DFT results

Formula	Symmetry	System	Method	Result	experiment
CuInTe2	Pmn21	(100) surface, 6.6 Å film	GW (G0W0 from PBE)	calculated lowest direct bandgap 1.272 eV	bulk CuInTe2 (I-42d): band gap 0.96 eV
S5Sc5Se	C2/m, #12	(100) surface, t_film = 16.4 Å	PET-OMAD-S (machine-learned potential)	surface energy γ 1.57 J m-2	-
Be2MgS5Zn2	R3m, #160	(11-20) surface, t_film = 5.5 Å	N12-SX	calculated bandgap 3.66 eV	-
bixbyite In2O3	Ia-3	Re substituting for In (site 1 of 2), 1 in 16	r²SCAN	unit-cell parameter a 10.19 angstrom; mean distance between the dopant and its 6 nearest neighbours 2.054 angstrom; relative change in volume per atom 0.196 %	-